Crystal & Symmetry & Case & Functional & Remark & Result \\
\hline
AsTe & Fm-3m, cubic & - & PET-OMat-S (machine-learned potential) & - & cell volume per atom 26.0 Å³ per atom \\
SnMnTl$_2$Te$_4$ & I-42m, tetragonal & ε$_{biax}$ = +2% in the (001) plane & PBEsol+U & - & largest single-site spin moment (m$_{max}$) 4.565 μ_B \\
Ga$_2$ZnS$_4$ & P-3m1, trigonal & external pressure of 4 GPa & r²SCAN+D3(BJ) & - & cell volume per atom 18.7 Å³ per atom \\
PbCsSiO$_3$F & P-6m2, hexagonal & - & WC & - & formation enthalpy -1.99 eV/atom \\
SnGe$_4$SiN$_8$ & Pm, monoclinic & - & PBEsol & - & CBM effective mass 0.26 m_0 \\
Ru$_2$NdAsP & I4mm, tetragonal & - & r2SCAN & - & formation enthalpy -0.99 eV/atom \\
CdK$_2$Cl$_4$ & C2/m, monoclinic & - & SevenNet-0+D3(BJ) (machine-learned potential) & - & bulk modulus B$_0$ 23 GPa \\
Mn5Ni & P-62m & - & SevenNet-l3i5 (machine-learned potential) & - & lowest q = 0 optical phonon frequency ν$_{opt}$ (minus sign if imaginary) 153.9 cm^-1 \\
MoAsF$_6$ & R-3, rhombohedral & - & MACE-MPA-0 (machine-learned potential) & - & C$_{44}$ 38.01 GPa; Poisson's ratio (Hill) 0.204; polycrystalline P-wave velocity 3.905 km s⁻¹; shear sound speed (polycrystalline) 2.382 km s⁻¹; elastic-constant Debye temperature T$_D$ 312.5 K \\
Pd$_2$PtLi & P4/mmm, tetragonal & - & r2SCAN & - & density 12.10 g/cm3; average nearest-neighbor distance ⟨d$_{NN}$⟩ 2.712 Å; lattice parameter a 3.872 Å; c-axis length 3.797 Å; average nearest-neighbor distance at the 12-coordinate Li site 2.720 Å \\
hexagonal Gd2O3 & P-3m1 & - & r2SCAN & doubtful: it includes the strain energy of another functional's geometry & ΔE relative to C2/m 10.38 meV per atom \\
Mo$_2$W & P-1, triclinic & external pressure of 10 GPa & r2SCAN & - & lattice parameter a 2.709 Å; b-axis length 5.189 Å; c-axis length 6.811 Å; density 13.60 g/cm3; average nearest-neighbor distance ⟨d$_{NN}$⟩ 2.705 Å; shortest Mo–neighbor distance in the first coordination shell 2.704 Å \\
Sc5Sb4Se & I4/m & - & PBEsol & - & D(E) averaged from about 0.2 eV below to about 0.2 eV above E$_F$ 0.278 states/eV per atom; VRH shear modulus G 42.36 GPa; E$_{Hill}$ 106.9 GPa; C$_{11}$ 160.6 GPa; C$_{12}$ 42.65 GPa; C$_{13}$ 22.22 GPa \\
Ga$_4$Co$_8$NbTa$_3$ & Pm-3m, cubic & FM ordering & PBEsol & - & magnetic moment 0.49 μ_B/atom \\
Mo$_2$VSn$_2$Se$_{10}$ & P-3m1, trigonal & in the unit cell of Sn$_2$VMo$_2$S$_{10}$ & PBEsol+DMFT & - & largest screened d-shell local moment in the paramagnetic phase 1.025 μ_B; maximum equal-time d-shell moment 2.079 μ_B; mass enhancement m*/m 1.636 \\
Pb$_2$La$_5$O$_{12}$ & C2/m, monoclinic & - & SevenNet-0 (machine-learned potential) & - & lowest q = 0 optical phonon frequency ν$_{opt}$ (minus sign if imaginary) 60.14 cm^-1 \\